| Compound | Space group | System | Functional | Result |
|---|---|---|---|---|
| Al2CO | R-3m | biaxial ε∥ = +1.5%, (10-10) plane | DFT (r2SCAN) | strain energy 5.890 meV per atom; average in-plane normal stress (+ tensile, − compressive) 6.403 GPa |
| Be2SSe | I-42d | +1.6% uniaxial strain along [100] | DFT (r2SCAN) | strain energy 1.422 meV per atom; uniaxial stress (tension positive) 1.879 GPa |
| α-cristobalite SiO2 | P4_12_12 | biaxial ε∥ = -0.5%, (001) plane | non-SCC DFTB (tight binding) | strain energy 0.150 meV per atom; average in-plane normal stress (+ tensile, − compressive) -0.354 GPa |
| SrCuTeF | P4/nmm | uniaxial strain ∥ [100]: -1.2% | DFT (r2SCAN) | strain energy 0.834 meV per atom; uniaxial stress (tension positive) -1.079 GPa |
| ilmenite-type ZnSnO3 | R-3 | +3.6% uniaxial strain along [0001], other dimensions held | DFT-PBEsol | strain energy 9.396 meV per atom; uniaxial stress (tension positive) 7.141 GPa |
| CsRb2BiF6 | R3 | biaxial ε∥ = +1%, (0001) plane | DFT (r2SCAN) | strain energy 0.702 meV per atom; average in-plane normal stress (+ tensile, − compressive) 0.492 GPa |
| BaAl2O4 | P6_322 | uniaxial strain ∥ [1-100]: +1.5% | PET-MAD-S 1.6+D3(BJ) (machine-learned potential) | strain energy 1.140 meV per atom; uniaxial stress (tension positive) 1.649 GPa |
| BaIn2TeSe3 | C2 | biaxial ε∥ = -3%, (100) plane | PET-OMat-S+D3(BJ) (machine-learned potential) | strain energy 10.02 meV per atom; average in-plane normal stress (+ tensile, − compressive) -1.760 GPa |